Simulation summary

In3SnGe2Sb3 (R3); vdW-DF3-opt1; volume 26.7 Å³ per atom
LiSnBr3 (P2_1/m), +2.25% shear strain between [100] and [010]; HSE12s; calculated smallest direct gap 3.507 eV
BaTiF6 (Cmme); SevenNet-l3i5+D3(BJ) (machine-learned potential) (remark: without LO-TO splitting); highest zone-center phonon 569 cm⁻¹
CdZn5S4Se2 (P3m1), at 2 GPa; DD-RSH-CAM; calculated band gap 3.21 eV
4H-ZnS, +0.5% uniaxial strain along [0001]; DD-r2SCANH (remark: doubtful: the result may owe much to the strain of another method's geometry); calculated smallest direct gap 3.731 eV; vs expt.: unstrained ZnS (4H, P63mc): band gap = 3.85 eV
orthorhombic LaLuO3, +2% uniaxial strain along [100]; r2SCAN meta-GGA; volume 14.7 Å³ per atom
CaSi3Ge (Fmm2); PET-OMat-S (machine-learned potential) (remark: without LO-TO splitting); highest zone-center phonon 316 cm⁻¹
InHOS (P2_1/m); r2SCAN meta-GGA; mean electronic relative permittivity 4.382; long-wavelength refractive index (mean over directions) 2.093